hafnium vanadium selenide HfVSe4 (P-3m1), (0001) in-plane biaxial strain of +2% by PBE+D3(BJ) -> cell parameter a 3.629 angstrom, c lattice constant 23.28 angstrom, ρ_calc 6.822 g/cm3, average nearest-neighbour interatomic distance 2.593 angstrom, minimum distance from Hf to its nearest neighbors 2.649 angstrom, d_max from Hf to its first coordination shell 2.651 angstrom
chromium iron oxide Cr3FeO6 (R3), (0001) in-plane biaxial strain of -1% by PBE -> cell parameter a 4.915 angstrom, c lattice constant 14.01 angstrom, ρ_calc 5.233 g/cm3, average nearest-neighbour interatomic distance 1.946 angstrom, minimum distance from Fe to its nearest neighbors 1.956 angstrom, d_max from Fe to its first coordination shell 2.154 angstrom
Sn6S5Se (Amm2), (001) in-plane biaxial strain of -2% by rev-vdW-DF2 -> cell parameter a 12.16 angstrom, cell parameter along the b axis 4.032 angstrom, c lattice constant 11.69 angstrom, ρ_calc 5.514 g/cm3, average nearest-neighbour interatomic distance 2.646 angstrom, minimum distance from Sn to its nearest neighbors 2.621 angstrom
TiTaNb2Co8 (R3m), +3% biaxial strain in the (0001) plane by r²SCAN -> cell parameter a 4.840 angstrom, c lattice constant 22.58 angstrom, ρ_calc 9.634 g/cm3, average nearest-neighbour interatomic distance 2.464 angstrom, minimum distance from Nb to its nearest neighbors 2.665 angstrom, d_max from Nb to its first coordination shell 2.994 angstrom